| Crystal | Case | Functional | Remark | Result |
|---|---|---|---|---|
| amorphous HfO2 with 6.7 OH per nm², carrying the product of O-H* + Ru(dmpd)2 → O-Ru(dmpd)* + Hdmpd | reaction Ru(dmpd)* + H2 → RuH* + Hdmpd, 1.19 nm² cell | ωB97M-V//r2SCAN+rVV10 | not checked against measurements; a structure isn't fully relaxed; one patch of a glass that a learned potential made; the precursor's own reaction is doubtful; the reference surface relaxed to a lower form | reaction energy (from the separated reactants to the separated products) 3.04 eV; desorption energy of the gaseous product 3.22 eV |
| Ru(0001) (clean surface) | reaction NiCp2 → C10H9Ni* + H* (by C-H scission; NiCp2 = bis(cyclopentadienyl)nickel) at a full inhibitor layer of (dimethylamino)trimethylsilane (bound by SiMe3(NMe2) → SiC5H14N* + ½ H2; 1.9 per nm²), less one molecule per cell,, 1.57 nm² supercell | optB88-vdW//r2SCAN+rVV10 | not checked against measurements | reaction energy (from the separated reactants to the adsorbed products) -3.56 eV |
| bare W(110) | reaction Mo(CO)6 → Mo(CO)5* + CO* at a full inhibitor layer of (dimethylamino)dimethyl(octyl)silane (bound by SiMe2(nOct)(NMe2) → SiC11H26N* + CH3*; 1.3 per nm²), 1.48 nm² cell | rev-vdW-DF2//r2SCAN+rVV10 | not checked against measurements; the inhibitors move aside, over an unknown barrier | reaction energy (from the separated reactants to the adsorbed products) -2.93 eV |
| clean TiN(100) | reaction MoCl5 → MoCl4* + Cl* at a full inhibitor layer of isopropanol (bound by iPrOH → C3H7O* + ½ H2; 5.0 per nm²), 1.78 nm² supercell | r2SCAN+rVV10 | not checked against measurements; a product has no bond to the surface, and might desorb | reaction energy (from the separated reactants to the adsorbed products) -2.33 eV |
| amorphous SiO2 with 4.1 OH per nm² | reaction O-H* + CCTBA → O-Co2(CO)6(C6H10·H)* (CCTBA = dicobalt hexacarbonyl tert-butylacetylene) at a full inhibitor layer of (dimethylamino)trimethylsilane (bound by SiMe3(NMe2) + H* → SiC3H9* + C2H7N; 2.8 per nm²), less one molecule per cell,, 1.45 nm² cell | r2SCAN+rVV10 | not checked against measurements; one patch of a glass that a learned potential made; the slab has a lower form | reaction energy (from the separated reactants to the adsorbed products) 1.02 eV |
| wurtzite CoO(0001) with 5.7 bridging OH per nm² (a model of cobalt's native oxide) | reaction O-H* + Hf(NMe2)4 → O-Hf(NMe2)3* + HNMe2 (Hf(NMe2)4 = tetrakis(dimethylamido)hafnium) at a full inhibitor layer of butylphosphonic acid (bound by BuPO3H2 → PC4H10O3* + H*; 2.8 per nm²), less one molecule per cell,, 1.40 nm² cell | HSE06-D3(BJ)//r2SCAN+rVV10 | not checked against measurements; a product has no bond to the surface, and might desorb | reaction energy (from the separated reactants to the adsorbed products) -1.78 eV; reaction energy (from the separated reactants to the separated products) -1.28 eV |
| Cu(110) (clean surface) | reaction C4H9S* → C4H8 + SH* at a full inhibitor layer of butanethiol (bound by BuSH → C4H9S* + ½ H2; 5.6 per nm²), 1.08 nm² supercell | r2SCAN+rVV10 | this method missed its lab check on layers' densities and losses; a surface atom is also pulled from its site; other bonds change too | reaction energy (to the adsorbed products) 1.04 eV; reaction energy (to the separated products) 1.62 eV; desorption energy of the gaseous product 0.58 eV |
| bare Mo(110) | reaction MoOF4 → MoF4* + O* at a full inhibitor layer of acetic acid (bound by AcOH → C2H3O* + O* + ½ H2; 3.9 per nm²), 1.54 nm² cell | optB88-vdW//r2SCAN+rVV10 | not checked against measurements | reaction energy (from the separated reactants to the adsorbed products) -1.44 eV |